First-principles data

With r2SCAN meta-GGA, we obtain for a neutral missing silicon atom (v$_{\mathrm{Si}}$) (site 3 of 5) in GeSi$_{5}$C$_{6}$ (space group P3m1) (48-atom supercell, elemental reference states) a formation energy E$_{f}$ of 7.30 eV.
Calculations on a neutral S interstitial in NaYS2 (space group R-3m) (28-atom cell, from the pure elements) with PET-OMat-S (machine-learned potential) yield a formation energy E$_{f}$ of 1.54 eV.
With SevenNet-0 (machine-learned potential), we obtain for a neutral phosphorus interstitial (P$_{\mathrm{i}}$) in Y$_{2}$PCl$_{3}$ (space group P4/mmm) (24-atom supercell, elemental reference states) a formation energy E$_{f}$ of 1.34 eV.
With DFT (PBEsol), we obtain for a neutral antimony-on-indium antisite (Sb$_{\mathrm{In}}$) in InGaAsSb (space group Pmm2) (32-atom supercell, elemental reference states) a formation energy E$_{f}$ of 1.35 eV.
Calculations on a neutral Zr-on-Co antisite in Zr4CoAu (space group I422) (24-atom cell, from the pure elements) with DFT (PBE) yield a formation energy E$_{f}$ of 1.38 eV.
Calculations on a neutral missing nitrogen atom (v$_{\mathrm{N}}$) in B1 ZrN (32-site supercell, μ_Zr at the Zr-rich limit) with PET-MAD-S 1.6 (machine-learned potential) yield a formation energy E$_{f}$ of -0.97 eV.
Calculations on a neutral Se vacancy (next to 3 Cu and 1 Zn) in CuZnSe2 (space group R3m) (28-atom cell, from the pure elements) with DFT (PBE) (remark: doubtful: it includes the strain energy of another functional's geometry) yield a formation energy E$_{f}$ of 1.47 eV.
Calculations on a neutral missing niobium atom (v$_{\mathrm{Nb}}$) in NbWS$_{2}$Se$_{2}$ (space group P-6m2) (24-atom supercell, elemental reference states) with MACE-MPA-0 (machine-learned potential) (remark: doubtful: it includes the strain energy of another functional's geometry) yield a formation energy E$_{f}$ of 4.06 eV.
Calculations on a neutral missing oxygen atom (Va$_{\mathrm{O}}$) (1-fold site) in alpha-VSO$_{5}$ (28-atom supercell, elemental reference states) with DFT-LDA (remark: doubtful: it includes the strain energy of another functional's geometry) yield a formation energy E$_{f}$ of 3.54 eV.
Calculations on a neutral missing tellurium atom (v$_{\mathrm{Te}}$) in rocksalt SnTe (32-site supercell, μ_Te at the Te-rich limit) with AM05 (remark: doubtful: it includes the strain energy of another functional's geometry) yield a formation energy E$_{f}$ of 1.79 eV.
Calculations on a neutral Ge vacancy (4-fold site) in SnSi4C3Ge2 (space group P3m1) (30-atom cell, from the pure elements) with r2SCAN meta-GGA (remark: doubtful) yield a formation energy E$_{f}$ of 0.59 eV.
With PET-OMat-S (machine-learned potential), we obtain for a neutral missing nickel atom (v$_{\mathrm{Ni}}$) in nickel zinc germanide (Ni$_{2}$ZnGe) (space group Fm-3m) (32-atom supercell, elemental reference states) a formation energy E$_{f}$ of 0.23 eV.
Calculations on a neutral nitrogen interstitial (N$_{\mathrm{i}}$) in BN (space group P-6m2) (36-site supercell, μ_N at the N-rich limit) with rev-vdW-DF2 yield a formation energy E$_{f}$ of 5.06 eV.
With DFT (PBE), we obtain for a neutral P-on-As antisite in In2PAs (space group I-42d) (32-atom cell, from the pure elements) (remark: doubtful: it includes the strain energy of another functional's geometry) a formation energy E$_{f}$ of -0.06 eV.
Calculations on a neutral nickel interstitial (Ni$_{\mathrm{i}}$) in fcc Ni (27-atom supercell, elemental reference states) with DFT (PBEsol) (remark: doubtful) yield a formation energy E$_{f}$ of 6.07 eV.
Calculations on a neutral missing boron atom (v$_{\mathrm{B}}$) in AlB2-type TiB$_{2}$ (space group P6/mmm) (24-site supercell, μ_B at the B-rich limit) with DFT (PBEsol) (remark: doubtful: it includes the strain energy of another functional's geometry) yield a formation energy E$_{f}$ of 3.78 eV.